Computed values

crystal  symmetry  system  method  result
Cs2RbKCd4Sb4  C2/m  at 2 GPa  r2SCAN  maximum first-shell bond length around cesium 4.004 Å; dilatation ΔV/V -8.173 %
orthorhombic ClCsO2  #63  (100)-plane biaxial strain: -1.5%  HSE06  maximum first-shell bond length around cesium 3.350 Å; ε⊥ (normal to the (100) plane) 1.391 %
orthorhombic ordered Cs0.75Na0.25Te  #71  ε_[001] = -1.6%, uniaxial  HSE06  maximum first-shell bond length around cesium 4.437 Å; average Poisson strain 0.530 %
Cs4Rb4ZnHgBi4  C2/m  at 0.5 GPa  HSE06  maximum first-shell bond length around cesium 4.496 Å; dilatation ΔV/V -4.551 %
orthorhombic AlCsTe2  #71  pressurized to 2 GPa  HSE06  maximum first-shell bond length around cesium 3.896 Å; dilatation ΔV/V -15.23 %
triclinic ordered Cs0.4Na0.2Li0.4Br  #1  ε_[100] = -1.5%, uniaxial  PBEsol  maximum first-shell bond length around cesium 3.678 Å; average Poisson strain 0.510 %
monoclinic AlCsS2  #15  ε_[010] = -2.25%, uniaxial  HSE06  maximum first-shell bond length around cesium 3.783 Å; average Poisson strain 0.561 %
Cs2UO2Cl4  C2/m  -  r2SCAN  maximum first-shell bond length around cesium 3.924 Å
γ-CsPbI3  Pnma  +1.5% biaxial strain in the (001) plane  HSE06  maximum first-shell bond length around cesium 4.659 Å
monoclinic ordered Cs0.5K0.5ZnSb0.75P0.25  #8  ε_[001] = +2.4%, uniaxial  HSE06  maximum first-shell bond length around cesium 4.598 Å; average Poisson strain -0.418 %
orthorhombic Cs2Te3  #36  ε_[100] = -1%, uniaxial  r2SCAN  maximum first-shell bond length around cesium 4.167 Å; average Poisson strain 0.297 %